Relaxed structures from a DFT study of an ordered monolayer of the aminosilane C11H19NSi (O-H* + R-SiMe2(NMe2) → O-SiMe2R* + HNMe2, R = benzyl) on α-quartz SiO2(0001) with 9.7 geminal silanols per nm²

They can include metastable forms, forms that only their symmetry keeps from distorting, and reference structures, such as a clean host or a free molecule. Many lattices were held, and may come from another functional. Learned potentials proposed many of the starting structures, and made any amorphous part.

A slab (18 C, 36 H, 36 O and 17 Si atoms), relaxed in rev-vdW-DF2 with the first 24 atoms held:
107
Lattice="-8.2789 -1.5933 0 5.5193 -6.3731 0 0 0 36" pbc="T T F"
H -2.756 -7.263 1.009
O -2.461 -6.338 1
H 0.924 -4.077 1.009
O 1.218 -3.152 1
H -3.676 -2.483 1.009
O -3.381 -1.558 1
H -0.725 -6.367 1.192
H -5.324 -4.774 1.192
H -1.645 -1.588 1.192
O 0.182 -6.099 1.441
O -4.417 -4.506 1.441
O -0.738 -1.32 1.441
Si 1.347 -6.998 2.098
Si -3.253 -5.405 2.098
Si 0.427 -2.218 2.098
O 2.318 -5.86 2.697
O -2.282 -4.266 2.697
O -6.881 -2.673 2.697
O -3.629 -6.429 3.291
O 0.051 -3.242 3.291
O -4.549 -1.649 3.291
Si 3.385 -5.634 3.89
Si -1.215 -4.04 3.89
Si -5.814 -2.447 3.89
O -0.722 -5.455 4.52
O -5.282 -3.864 4.481
O -1.661 -0.697 4.486
O 2.717 -4.815 5.122
O -1.948 -3.227 5.097
O -6.514 -1.605 5.109
Si 2.664 -3.3 5.698
Si -2.006 -1.724 5.703
Si -1.024 -6.479 5.755
O 1.147 -3.068 6.232
O -3.466 -1.482 6.365
O -2.469 -6.193 6.454
O 0.101 -6.258 6.917
O -4.551 -4.67 6.911
O -0.909 -1.527 6.887
Si 0.449 -2.216 7.425
Si 1.378 -7.005 7.587
Si -3.235 -5.323 7.612
O -6.826 -2.637 7.922
O 2.449 -5.956 8.214
O -2.276 -4.155 8.238
O 0.158 -3.197 8.692
O -4.567 -1.613 8.818
O -3.654 -6.275 8.868
Si -5.872 -2.484 9.235
Si -1.063 -4.062 9.341
Si 3.468 -5.669 9.451
O -0.45 -5.492 9.758
O -5.27 -3.89 9.789
H -0.931 -6.316 10.025
H 2.455 -3.073 10.01
O -1.169 -0.562 10.015
H -1.474 -1.48 10.244
H -7.728 -1.821 10.312
O -6.746 -1.647 10.368
O 2.646 -4.963 10.678
O -1.511 -3.169 10.662
H -3.485 -5.416 11.213
H -4.537 -2.549 11.544
H -3.29 -1.316 11.777
H 0.447 -6.681 12.03
H -2.036 -5.988 12.092
C -2.853 -5.254 12.098
Si -2.304 -3.485 12.13
H 1.288 -2.741 12.131
H -0.175 -5.055 12.226
C -3.688 -2.262 12.171
Si 2.262 -4.962 12.323
H -5.269 -4.215 12.346
C 0.59 -5.746 12.578
H 4.396 -6.245 12.725
C 2.124 -3.129 12.752
H -3.451 -5.432 12.998
H -4.046 -2.087 13.196
C 3.548 -5.896 13.334
H -0.31 -3.66 13.631
H -6.42 -2.184 13.573
H 0.425 -5.941 13.653
C -1.253 -3.109 13.661
H -0.988 -2.04 13.672
H 3.066 -6.775 13.781
H 3.953 -5.287 14.157
C 1.902 -2.665 14.177
C -6.516 -2.879 14.414
H -1.616 -5.601 14.717
C -1.994 -3.481 14.922
H 1.845 -4.614 15.127
C -2.093 -4.826 15.324
C 1.75 -3.533 15.267
H -2.518 -1.457 15.471
C -2.608 -2.514 15.733
C -6.806 -2.391 15.686
H -1.381 -7.687 15.843
C -2.786 -5.186 16.48
C 1.44 -3.048 16.541
H -2.855 -6.239 16.768
C 1.299 -1.679 16.756
C -3.305 -2.872 16.888
C -3.401 -4.21 17.266
H 1.3 -3.752 17.365
H -3.78 -2.096 17.494
H 1.057 -1.299 17.751
H -3.954 -4.493 18.164

A slab (18 C, 36 H, 36 O and 17 Si atoms), relaxed in rev-vdW-DF2 with the first 24 atoms held:
107
Lattice="-8.2789 -1.5933 0 5.5193 -6.3731 0 0 0 36" pbc="T T F"
H -2.756 -7.263 1.009
O -2.461 -6.338 1
H 0.924 -4.077 1.009
O 1.218 -3.152 1
H -3.676 -2.483 1.009
O -3.381 -1.558 1
H -0.725 -6.367 1.192
H -5.324 -4.774 1.192
H -1.645 -1.588 1.192
O 0.182 -6.099 1.441
O -4.417 -4.506 1.441
O -0.738 -1.32 1.441
Si 1.347 -6.998 2.098
Si -3.253 -5.405 2.098
Si 0.427 -2.218 2.098
O 2.318 -5.86 2.697
O -2.282 -4.266 2.697
O -6.881 -2.673 2.697
O -3.629 -6.429 3.291
O 0.051 -3.242 3.291
O -4.549 -1.649 3.291
Si 3.385 -5.634 3.89
Si -1.215 -4.04 3.89
Si -5.814 -2.447 3.89
O -0.746 -5.459 4.533
O -5.277 -3.865 4.475
O -1.659 -0.701 4.469
O 2.734 -4.814 5.132
O -1.94 -3.226 5.1
O -6.515 -1.611 5.112
Si 2.674 -3.295 5.697
Si -1.99 -1.719 5.696
Si -1.021 -6.491 5.768
O 1.163 -3.064 6.237
O -3.449 -1.478 6.358
O -2.46 -6.238 6.508
O 0.116 -6.262 6.912
O -4.528 -4.65 6.904
O -0.879 -1.5 6.86
Si 0.46 -2.205 7.427
Si 1.393 -7.009 7.583
Si -3.225 -5.322 7.62
O -6.794 -2.64 7.919
O 2.46 -5.96 8.213
O -2.279 -4.162 8.267
O 0.139 -3.191 8.669
O -4.543 -1.634 8.803
O -3.769 -6.154 8.928
Si -5.867 -2.465 9.25
Si -1.041 -4.062 9.359
Si 3.458 -5.704 9.475
H -4.951 -4.557 9.506
O -0.418 -5.492 9.748
O -1.079 -0.584 9.89
H -0.884 -6.315 10.049
O -5.459 -3.863 9.966
H -1.382 -1.473 10.218
H -7.706 -1.789 10.311
O -6.727 -1.594 10.359
O -1.491 -3.183 10.685
O 2.666 -5.153 10.766
H -3.478 -5.467 11.259
H -4.519 -2.596 11.603
H -3.272 -1.355 11.81
H 0.452 -6.748 12.12
H -2 -6.023 12.091
C -2.82 -5.293 12.121
H -0.147 -5.105 12.25
Si -2.274 -3.519 12.16
H 1.342 -2.81 12.155
C -3.66 -2.301 12.213
Si 2.278 -5.038 12.393
H -5.23 -4.303 12.391
C 0.595 -5.8 12.645
H 4.419 -6.297 12.821
C 2.157 -3.202 12.797
H -3.394 -5.48 13.036
H -4.002 -2.125 13.244
C 3.566 -5.948 13.426
H -6.373 -2.251 13.6
H 0.396 -5.96 13.719
H -0.278 -3.705 13.658
C -1.224 -3.161 13.697
H -0.965 -2.092 13.722
H 3.096 -6.826 13.886
H 3.969 -5.323 14.239
C 1.931 -2.729 14.217
C -6.475 -2.94 14.446
H -1.606 -5.672 14.714
C -1.964 -3.552 14.955
H 1.855 -4.669 15.185
C -2.073 -4.902 15.335
C 1.77 -3.586 15.315
H -2.467 -1.533 15.541
C -6.76 -2.439 15.715
C -2.565 -2.594 15.785
H -6.844 -1.36 15.864
C -2.765 -5.276 16.487
C 1.462 -3.089 16.585
H -2.844 -6.333 16.757
C 1.336 -1.717 16.791
C -3.262 -2.965 16.936
C -3.369 -4.308 17.292
H 1.315 -3.784 17.415
H -3.73 -2.196 17.556
H 1.098 -1.327 17.784
H -3.923 -4.601 18.186

A slab (18 C, 36 H, 36 O and 17 Si atoms), relaxed in rev-vdW-DF2 with the first 24 atoms held:
107
Lattice="-8.2789 -1.5933 0 5.5193 -6.3731 0 0 0 36" pbc="T T F"
H -2.756 -7.263 1.009
O -2.461 -6.338 1
H 0.924 -4.077 1.009
O 1.218 -3.152 1
H -3.676 -2.483 1.009
O -3.381 -1.558 1
H -0.725 -6.367 1.192
H -5.324 -4.774 1.192
H -1.645 -1.588 1.192
O 0.182 -6.099 1.441
O -4.417 -4.506 1.441
O -0.738 -1.32 1.441
Si 1.347 -6.998 2.098
Si -3.253 -5.405 2.098
Si 0.427 -2.218 2.098
O 2.318 -5.86 2.697
O -2.282 -4.266 2.697
O -6.881 -2.673 2.697
O -3.629 -6.429 3.291
O 0.051 -3.242 3.291
O -4.549 -1.649 3.291
Si 3.385 -5.634 3.89
Si -1.215 -4.04 3.89
Si -5.814 -2.447 3.89
O -0.714 -5.453 4.518
O -5.287 -3.866 4.482
O -1.661 -0.697 4.486
O 2.714 -4.817 5.122
O -1.95 -3.225 5.096
O -6.51 -1.604 5.109
Si 2.66 -3.303 5.698
Si -2.003 -1.722 5.706
Si -1.018 -6.478 5.752
O 1.146 -3.075 6.24
O -2.468 -6.192 6.437
O -3.456 -1.467 6.379
O 0.101 -6.258 6.919
O -4.552 -4.674 6.909
O -0.904 -1.525 6.886
Si 0.449 -2.218 7.431
Si 1.377 -6.997 7.6
Si -3.228 -5.324 7.598
O -6.826 -2.636 7.922
O 2.429 -5.937 8.246
O -2.271 -4.154 8.216
O 0.152 -3.192 8.701
O -4.568 -1.617 8.823
O -3.627 -6.286 8.853
Si -5.872 -2.493 9.238
Si -1.069 -4.071 9.333
Si 3.484 -5.653 9.454
O -0.454 -5.505 9.737
O -5.278 -3.905 9.775
H -0.937 -6.324 10.013
H 2.465 -3.09 10.035
O -1.182 -0.57 10.008
H -1.504 -1.482 10.233
H -7.728 -1.837 10.313
O -6.748 -1.661 10.374
O 2.724 -4.905 10.7
O -1.545 -3.204 10.656
H -3.443 -5.549 11.533
H -3.553 -1.553 11.518
H -4.577 -2.983 11.6
H 0.575 -6.644 11.983
H -1.819 -5.989 12.121
C -3.778 -2.445 12.12
H -0.026 -5.012 12.15
Si -2.26 -3.511 12.165
C -2.671 -5.317 12.281
Si 2.395 -4.966 12.358
H 1.793 -2.531 12.431
H 4.574 -6.143 12.544
C 0.706 -5.717 12.547
C 2.342 -3.236 13.077
H -4.155 -2.13 13.101
H -2.317 -0.704 13.098
C 3.674 -6.084 13.177
H -3.064 -5.529 13.287
H -4.943 -4.414 13.276
H -0.171 -3.57 13.473
H -0.827 -1.95 13.468
H 0.462 -5.918 13.605
C -1.103 -3.009 13.577
H 1.817 -3.272 14.045
H -7.685 -1.74 14.28
C 4.073 -5.886 14.618
H -3.186 -1.725 14.899
C 5.373 -6.222 15.032
C -1.667 -3.269 14.954
H 2.132 -5.22 15.318
H -0.268 -4.858 15.385
C -2.735 -2.527 15.485
C 3.154 -5.489 15.602
C -1.102 -4.264 15.769
C -2.554 -7.806 16.381
H -7.061 -1.723 16.676
C -3.21 -2.763 16.776
C 3.508 -5.462 16.951
C -1.569 -4.499 17.062
H -4.033 -2.158 17.165
C 4.79 -5.841 17.348
C -2.629 -3.75 17.573
H -1.103 -5.277 17.671
H 2.77 -5.152 17.697
H -3.217 -7.43 18.406
H -2.998 -3.935 18.583

A slab (18 C, 40 H, 48 O and 22 Si atoms), relaxed in rev-vdW-DF2 with the first 32 atoms held:
128
Lattice="1.8398 -9.5597 0 8.2789 1.5933 0 0 0 36" pbc="T T F"
H 1.844 -8.857 1.009
O 2.138 -7.931 1
H 5.523 -5.67 1.009
O 5.818 -4.745 1
H 0.924 -4.077 1.009
O 1.219 -3.152 1
H 4.603 -0.89 1.009
O 4.898 0.035 1
H 3.874 -7.961 1.192
H 7.554 -4.774 1.192
H 2.955 -3.181 1.192
H 6.634 0.006 1.192
O 4.781 -7.693 1.441
O 8.461 -4.506 1.441
O 3.861 -2.913 1.441
O 7.541 0.274 1.441
Si 5.946 -8.591 2.098
Si 1.347 -6.998 2.098
Si 5.026 -3.811 2.098
Si 0.427 -2.218 2.098
O 6.917 -7.453 2.697
O 2.318 -5.86 2.697
O 5.997 -2.673 2.697
O 1.398 -1.08 2.697
O 9.25 -6.429 3.291
O 4.65 -4.835 3.291
O 8.33 -1.649 3.291
O 3.73 -0.056 3.291
Si 7.984 -7.227 3.89
Si 3.385 -5.634 3.89
Si 7.064 -2.447 3.89
Si 2.465 -0.854 3.89
O 3.872 -7.058 4.503
O 7.54 -3.876 4.508
O 2.96 -2.277 4.501
O 6.633 0.894 4.452
O 7.284 -6.426 5.114
O 2.68 -4.803 5.106
O 6.389 -1.605 5.126
O 1.785 -0.037 5.119
Si 3.563 -8.093 5.724
Si 7.22 -4.922 5.717
Si 2.658 -3.303 5.733
Si 6.35 -0.087 5.717
O 2.063 -7.911 6.329
O 5.731 -4.733 6.337
O 1.204 -3.042 6.418
O 4.912 0.192 6.428
O 7.498 0.219 6.834
O 4.657 -7.856 6.908
O 8.316 -4.725 6.906
O 3.782 -3.094 6.895
Si 1.362 -7.036 7.509
Si 5.072 -3.846 7.534
Si 0.508 -2.068 7.529
Si 5.997 -8.484 7.579
O 2.416 -5.902 7.996
O 6.193 -2.785 8.043
O 1.577 -0.989 8.106
O 6.949 -7.308 8.174
O 9.278 -6.345 8.819
O 4.65 -4.771 8.81
O 8.273 -1.292 8.834
O 3.789 0.147 8.865
Si 3.349 -5.623 9.303
Si 7.101 -2.308 9.309
Si 2.609 -0.85 9.372
Si 7.936 -7.048 9.457
O 3.424 -2.203 9.81
O 7.99 -3.482 10.017
O 3.94 -6.931 10.065
H 7.659 -4.425 10.099
H 2.974 -3.062 10.062
H 3.451 -7.76 10.249
H 6.24 0.279 10.219
H 1.473 -4.775 10.254
O 2.463 -4.645 10.308
H 5.134 -1.77 10.252
O 6.091 -1.503 10.336
O 6.536 1.218 10.316
O 7.267 -5.934 10.472
O 1.832 -0.239 10.672
H 4.744 -4.606 11.479
H 8.147 -0.728 11.542
H 1.313 -3.255 12.044
Si 6.9 -5.706 12.122
H 5.928 -3.431 12.114
H 5.565 -7.759 12.213
C 5.5 -4.438 12.259
C 0.661 -2.403 12.3
Si 1.696 -0.816 12.266
H 9.34 -5.267 12.428
H 3.763 -2.171 12.602
H 4.127 -0.429 12.687
H 7.24 -8.056 12.761
C 6.396 -7.355 12.814
H 9.906 -7.342 12.843
H 3.229 -5.771 12.931
C 8.416 -4.957 12.938
H 8.369 -3.857 12.912
C 3.392 -1.198 12.959
H 3.169 -8.062 13.103
H 6.391 -0.297 13.059
C 2.661 -9.032 13.208
C 4.886 -4.577 13.626
C 8.339 -0.978 13.668
C 3.731 -5.353 13.81
H 6.066 -7.273 13.862
C 7.008 -0.605 13.907
H 8.494 -5.268 13.992
H 3.348 -1.247 14.06
H 2.614 -9.277 14.282
H 6.386 -3.386 14.636
H 1.863 -3.331 14.593
C 5.499 -4.014 14.757
C 0.829 -3.016 14.756
C 3.221 -5.589 15.087
H 2.322 -6.198 15.207
C 6.47 -0.631 15.194
H 5.431 -0.332 15.353
C 4.982 -4.238 16.034
C 8.569 -1.462 16.043
C 3.848 -5.036 16.207
C 7.253 -1.053 16.271
H 5.473 -3.785 16.899
H 0.909 -3.406 16.873
H 3.449 -5.222 17.206
H 6.836 -1.07 17.281

A slab (18 C, 40 H, 48 O and 22 Si atoms), relaxed in rev-vdW-DF2 with the first 32 atoms held:
128
Lattice="1.8398 -9.5597 0 8.2789 1.5933 0 0 0 36" pbc="T T F"
H 1.844 -8.857 1.009
O 2.138 -7.931 1
H 5.523 -5.67 1.009
O 5.818 -4.745 1
H 0.924 -4.077 1.009
O 1.219 -3.152 1
H 4.603 -0.89 1.009
O 4.898 0.035 1
H 3.874 -7.961 1.192
H 7.554 -4.774 1.192
H 2.955 -3.181 1.192
H 6.634 0.006 1.192
O 4.781 -7.693 1.441
O 8.461 -4.506 1.441
O 3.861 -2.913 1.441
O 7.541 0.274 1.441
Si 5.946 -8.591 2.098
Si 1.347 -6.998 2.098
Si 5.026 -3.811 2.098
Si 0.427 -2.218 2.098
O 6.917 -7.453 2.697
O 2.318 -5.86 2.697
O 5.997 -2.673 2.697
O 1.398 -1.08 2.697
O 9.25 -6.429 3.291
O 4.65 -4.835 3.291
O 8.33 -1.649 3.291
O 3.73 -0.056 3.291
Si 7.984 -7.227 3.89
Si 3.385 -5.634 3.89
Si 7.064 -2.447 3.89
Si 2.465 -0.854 3.89
O 3.857 -7.065 4.502
O 7.557 -3.869 4.506
O 2.964 -2.284 4.475
O 6.639 0.907 4.49
O 7.277 -6.393 5.108
O 2.713 -4.796 5.125
O 6.371 -1.632 5.114
O 1.768 -0.049 5.113
Si 3.542 -8.106 5.717
Si 7.259 -4.892 5.74
Si 2.67 -3.283 5.725
Si 6.311 -0.124 5.707
O 2.054 -7.933 6.343
O 4.816 0.09 6.306
O 1.208 -3.026 6.396
O 5.821 -4.609 6.45
O 4.641 -7.881 6.899
O 8.394 -4.689 6.892
O 3.794 -3.007 6.877
O 7.397 0.102 6.898
Si 5.97 -8.595 7.495
Si 1.398 -7.038 7.537
Si 0.466 -2.125 7.54
Si 5.093 -3.68 7.581
O 7.024 -7.473 8.011
O 2.524 -5.983 8.042
O 1.439 -0.939 8.076
O 6.112 -2.567 8.196
O 9.257 -6.353 8.828
O 8.385 -1.438 8.845
O 3.765 0.046 8.79
O 4.616 -4.561 8.864
Si 7.958 -7.206 9.323
Si 3.417 -5.549 9.333
Si 7.217 -2.427 9.4
Si 2.445 -0.743 9.352
O 8.027 -3.806 9.761
H 7.568 -4.654 10.033
O 2.983 -2.095 10.045
H 3.917 -7.681 10.14
O 4.264 -6.749 10.058
H 2.553 -2.983 10.121
O 6.713 1.041 10.071
H 1.439 -5.008 10.236
H 6.091 -6.386 10.297
O 7.073 -6.233 10.34
H 6.229 0.213 10.261
O 2.396 -4.755 10.361
O 1.723 0.256 10.441
O 6.56 -1.804 10.761
H 1.84 -7.354 11.663
H 4.987 -4.39 11.822
H 3.969 -2.934 11.936
H 8.634 -0.323 12.104
Si 1.485 0.277 12.121
H 8.112 -4.11 12.206
H 9.207 -7.092 12.414
C 4.825 -3.455 12.383
Si 6.333 -2.363 12.354
H 3.932 0.478 12.394
C 1.873 -8.116 12.462
H 4.98 -7.499 12.636
H 2.046 -2.092 12.651
C 1.148 -1.459 12.717
C 4.899 -8.579 12.84
H 6.138 0.089 12.852
H 2.945 -5.664 12.996
C 7.825 -3.368 12.967
H 8.692 -2.704 13.125
H 6.774 -5.864 13.228
H 4.584 -3.731 13.422
C 6.102 -0.843 13.438
C 2.067 -7.466 13.805
H 0.813 -1.447 13.767
H 4.942 -8.717 13.932
C 2.675 -6.205 13.909
H 5.137 -0.877 13.966
C 6.865 -5.356 14.194
C 7.433 -4.071 14.24
H 6.892 -0.784 14.202
H 9.486 -7.511 14.925
C 1.711 -8.134 14.987
C 2.93 -5.637 15.157
H 3.409 -4.656 15.222
H 5.977 -6.984 15.293
C 6.423 -5.989 15.354
C 7.563 -3.451 15.492
H 8.031 -2.464 15.556
C 1.968 -7.567 16.236
C 2.584 -6.317 16.326
C 6.546 -5.353 16.592
C 7.123 -4.084 16.656
H 1.671 -8.099 17.143
H 2.784 -5.87 17.302
H 6.197 -5.848 17.502
H 7.242 -3.584 17.621

A slab (18 C, 40 H, 48 O and 22 Si atoms), relaxed in rev-vdW-DF2 with the first 32 atoms held:
128
Lattice="1.8398 -9.5597 0 8.2789 1.5933 0 0 0 36" pbc="T T F"
H 1.844 -8.857 1.009
O 2.138 -7.931 1
H 5.523 -5.67 1.009
O 5.818 -4.745 1
H 0.924 -4.077 1.009
O 1.219 -3.152 1
H 4.603 -0.89 1.009
O 4.898 0.035 1
H 3.874 -7.961 1.192
H 7.554 -4.774 1.192
H 2.955 -3.181 1.192
H 6.634 0.006 1.192
O 4.781 -7.693 1.441
O 8.461 -4.506 1.441
O 3.861 -2.913 1.441
O 7.541 0.274 1.441
Si 5.946 -8.591 2.098
Si 1.347 -6.998 2.098
Si 5.026 -3.811 2.098
Si 0.427 -2.218 2.098
O 6.917 -7.453 2.697
O 2.318 -5.86 2.697
O 5.997 -2.673 2.697
O 1.398 -1.08 2.697
O 9.25 -6.429 3.291
O 4.65 -4.835 3.291
O 8.33 -1.649 3.291
O 3.73 -0.056 3.291
Si 7.984 -7.227 3.89
Si 3.385 -5.634 3.89
Si 7.064 -2.447 3.89
Si 2.465 -0.854 3.89
O 3.877 -7.056 4.503
O 7.538 -3.877 4.503
O 2.956 -2.278 4.501
O 6.642 0.9 4.463
O 7.281 -6.427 5.112
O 2.672 -4.802 5.102
O 6.388 -1.604 5.124
O 1.785 -0.035 5.119
Si 3.564 -8.09 5.723
Si 7.214 -4.922 5.712
Si 2.651 -3.304 5.732
Si 6.352 -0.088 5.722
O 2.064 -7.898 6.324
O 5.724 -4.739 6.327
O 1.203 -3.035 6.425
O 4.909 0.197 6.419
O 4.655 -7.858 6.911
O 8.309 -4.72 6.899
O 3.779 -3.099 6.89
O 7.486 0.199 6.858
Si 1.361 -7.018 7.5
Si 5.069 -3.85 7.526
Si 5.996 -8.488 7.578
Si 0.498 -2.087 7.553
O 2.406 -5.872 7.982
O 6.188 -2.785 8.027
O 1.546 -0.993 8.145
O 6.946 -7.311 8.182
O 9.286 -6.331 8.809
O 4.66 -4.778 8.807
O 8.284 -1.348 8.845
O 3.796 0.124 8.852
Si 3.357 -5.633 9.287
Si 7.101 -2.358 9.307
Si 7.979 -7.1 9.438
Si 2.621 -0.87 9.375
O 3.43 -2.244 9.756
O 3.946 -6.98 9.978
O 7.98 -3.564 9.975
H 2.974 -3.092 10.032
H 7.631 -4.487 10.126
H 3.422 -7.77 10.217
H 5.137 -1.834 10.24
H 6.264 0.213 10.173
O 6.66 1.118 10.168
H 1.493 -4.818 10.256
O 2.477 -4.681 10.327
O 6.094 -1.589 10.364
O 7.332 -6.067 10.548
O 1.907 -0.268 10.714
H 5.285 -4.157 11.785
H 0.681 -3.018 11.88
H 4.506 -5.746 12.03
H 7.746 -0.124 11.987
Si 6.98 -5.921 12.205
H 3.607 -2.449 12.255
Si 1.754 -0.814 12.312
H 6.303 -8.274 12.428
C 5.32 -5.091 12.372
H 8.249 -3.822 12.389
C 0.404 -2.097 12.418
H 9.299 -5.194 12.79
H 4.21 -0.874 12.809
C 8.293 -4.771 12.948
C 3.38 -1.593 12.909
H 2.165 -8.488 12.982
H 7.988 -8.083 12.971
C 6.991 -7.617 12.984
H 3.879 -8.036 13.166
C 3.153 -8.853 13.302
H 5.135 -4.826 13.426
H 8.504 -0.781 13.471
H 2.524 -4.03 13.785
H 6.644 -7.556 14.028
H 6.788 -2.786 14.049
C 3.238 -2.063 14.332
H 3.096 -9.088 14.377
C 8.025 -4.524 14.408
C 2.754 -3.351 14.614
C 7.2 -3.459 14.808
H 9.185 -6.207 15.112
H 3.908 -0.206 15.214
C 8.539 -5.373 15.4
C 3.524 -1.212 15.412
C 2.553 -3.774 15.928
H 2.162 -4.777 16.119
C 6.895 -3.252 16.153
H 6.239 -2.425 16.436
C 8.24 -5.164 16.748
C 3.326 -1.633 16.729
C 2.837 -2.915 16.991
C 7.415 -4.104 17.13
H 8.654 -5.836 17.503
H 3.554 -0.953 17.553
H 2.677 -3.243 18.02
H 7.178 -3.943 18.183

A slab (18 C, 44 H, 60 O and 27 Si atoms), relaxed in rev-vdW-DF2 with the first 40 atoms held:
149
Lattice="6.4392 -11.153 0 8.2789 1.5933 0 0 0 36" pbc="T T F"
H 6.443 -10.45 1.009
O 6.738 -9.525 1
H 10.122 -7.263 1.009
O 10.417 -6.338 1
H 5.523 -5.67 1.009
O 5.818 -4.745 1
H 9.203 -2.483 1.009
O 9.497 -1.558 1
H 4.603 -0.89 1.009
O 4.898 0.035 1
H 8.474 -9.554 1.192
H 12.153 -6.367 1.192
H 7.554 -4.774 1.192
H 2.955 -3.181 1.192
H 6.634 0.006 1.192
O 9.381 -9.286 1.441
O 4.781 -7.693 1.441
O 8.461 -4.506 1.441
O 3.861 -2.913 1.441
O 7.541 0.274 1.441
Si 10.546 -10.185 2.098
Si 5.946 -8.591 2.098
Si 9.626 -5.405 2.098
Si 5.026 -3.812 2.098
Si 8.706 -0.625 2.098
O 11.517 -9.046 2.697
O 6.917 -7.453 2.697
O 10.597 -4.266 2.697
O 5.997 -2.673 2.697
O 1.398 -1.08 2.697
O 5.57 -9.615 3.291
O 9.25 -6.429 3.291
O 4.65 -4.835 3.291
O 8.33 -1.649 3.291
O 3.73 -0.056 3.291
Si 12.584 -8.82 3.89
Si 7.984 -7.227 3.89
Si 3.385 -5.634 3.89
Si 7.064 -2.447 3.89
Si 2.465 -0.854 3.89
O 8.474 -8.647 4.501
O 12.165 -5.472 4.469
O 7.531 -3.88 4.498
O 2.967 -2.27 4.514
O 6.622 0.898 4.489
O 11.923 -7.994 5.127
O 7.276 -6.401 5.113
O 10.986 -3.22 5.117
O 6.359 -1.64 5.108
O 1.756 -0.014 5.103
Si 8.175 -9.667 5.737
Si 11.872 -6.48 5.712
Si 7.225 -4.898 5.734
Si 2.656 -3.311 5.731
Si 6.297 -0.136 5.705
O 10.386 -6.27 6.339
O 9.432 -1.512 6.321
O 4.811 0.054 6.331
O 6.733 -9.388 6.441
O 5.778 -4.659 6.44
O 9.312 -9.441 6.883
O 4.704 -7.79 6.872
O 8.361 -4.665 6.879
O 3.742 -3.091 6.929
O 7.396 0.077 6.887
Si 10.6 -10.195 7.521
Si 9.694 -5.35 7.492
Si 8.734 -0.615 7.486
Si 6.008 -8.458 7.573
Si 5.047 -3.784 7.615
O 11.73 -9.145 8.029
O 10.741 -4.224 8.001
O 1.499 -1.069 7.976
O 7.031 -7.341 8.173
O 6.079 -2.666 8.194
O 9.318 -6.227 8.81
O 8.364 -1.52 8.79
O 3.73 0.064 8.812
O 5.54 -9.334 8.859
O 4.627 -4.682 8.91
Si 12.626 -8.738 9.329
Si 2.434 -0.805 9.291
Si 8.123 -7.172 9.383
Si 3.336 -5.573 9.368
Si 7.098 -2.333 9.42
O 8.894 -8.538 9.845
O 3.025 -2.102 10.033
O 7.046 1.21 10.027
H 8.444 -9.409 10.062
O 12.214 -5.289 10.099
H 11.789 -6.176 10.197
O 7.802 -3.614 10.168
H 2.619 -3.003 10.157
H 6.696 0.288 10.166
H 10.66 -8.195 10.28
H 7.423 -4.509 10.334
H 0.565 0 10.279
O 1.545 0.168 10.304
O 11.619 -7.951 10.372
H 9.707 -3.303 10.383
O 10.668 -3.068 10.38
O 6.367 -1.34 10.496
O 7.464 -6.435 10.693
H 5.492 -8.398 11.504
H 4.039 0.209 11.526
H 5.329 -3.743 11.875
H 6.86 -9.444 11.991
Si 5.866 -1.342 12.125
H 3.866 -2.795 12.189
H 11.833 -10.053 12.27
C 6.258 -8.564 12.277
Si 7.378 -7.037 12.292
C 4.776 0.189 12.345
H 9.533 -8.333 12.437
C 4.921 -2.91 12.467
H 9.782 -6.598 12.764
C 9.093 -7.446 12.916
H 7.976 -0.264 12.873
H 8.097 -2.042 12.993
H 2.439 -1.086 12.976
H 12.092 -6.113 13.114
H 5.585 -5.527 13.138
C 7.426 -1.181 13.147
H 7.193 -4.751 13.255
C 6.647 -5.702 13.36
H 4.975 -3.185 13.531
C 5.62 -8.77 13.623
C 4.092 0.115 13.684
C 12.636 -6.634 13.908
C 2.91 -0.627 13.851
H 9.052 -7.648 14
H 7.187 -1.123 14.222
H 7.286 -9.874 14.448
H 6.715 -6.017 14.414
C 6.303 -9.44 14.65
H 12.004 -9.819 14.699
C 4.659 0.729 14.812
C 2.335 -0.782 15.113
C 12.079 -6.745 15.182
H 1.419 -1.368 15.219
H 11.094 -6.317 15.382
C 5.746 -9.555 15.925
C 4.076 0.585 16.072
C 12.774 -7.405 16.2
C 2.919 -0.181 16.23
H 6.299 -10.081 16.708
H 10.971 -10.075 16.934
H 12.338 -7.487 17.198
H 2.47 -0.303 17.218
